{"compound": "TaTi₂MoCN₃", "space_group": "P3m1, #156", "method": "PBEsol", "remark": "doubtful: it includes the strain energy of another functional's geometry", "ΔHf [eV atom⁻¹]": -0.97}